DFT results

PET-OMat-S (machine-learned potential) predicts that YHg2Ga2 (I4/mmm) has a formation energy of -0.19 eV per atom.

LDA gives WGeSi2O8 (P3) (remark: doubtful: it includes the strain energy of another functional's geometry) a formation energy of -2.18 eV per atom.

PET-OMAD-S+D3(BJ) (machine-learned potential) predicts that Cd6S2SeTe3 (Cm) has a formation energy of -0.41 eV per atom.

N12 gives TaV2Cr4Mo (Pmmm) a formation energy of 0.01 eV per atom.

PBEsol gives BeCd2Te2Se (Cm) a formation energy of -0.34 eV per atom.

SevenNet-l3i5 (machine-learned potential) gives ScInS2 (R3m) a formation energy of -1.30 eV per atom.

SOGGA11 gives Ba2UMnO6 (Fm-3m) a formation energy of -2.29 eV per atom.

HSE06 gives NbWCoCu (Pmm2) (remark: doubtful: it includes the strain energy of another functional's geometry) a formation energy of 0.39 eV per atom.

PET-MAD-S 1.6 (machine-learned potential) gives Li4IrAuIn2 (P-6m2) a formation energy of -0.33 eV per atom.

PBEsol predicts that SrYAuS3 (Cmcm) has a formation energy of -1.62 eV per atom.

PBEsol predicts that Al3Se2S (C2/c) has a formation energy of -0.48 eV per atom.

HSE06 gives BaReF6 (R-3m) a formation energy of -3.01 eV per atom.